| Compound | Space group | Theory | Colour CIELAB (L*) | Colour CIELAB (a*) | Colour CIELAB (b*) | Colour CIELAB (C*) |
|---|---|---|---|---|---|---|
| YZr2Rh3 | P4/mmm | DFT-r2SCAN | 72 | 2 | 7 | 8 |
| LaPt₂Si₂Y | P-3m1 | DFT-r2SCAN | 79 | 1 | 24 | 24 |
| Ga₂LaRu₂ | I4/mmm | DFT-r2SCAN | 76 | 1 | 3 | 3 |
| CuHf₂Nb | P4/mmm | DFT-r2SCAN | 78 | 0.00 | 5 | 5 |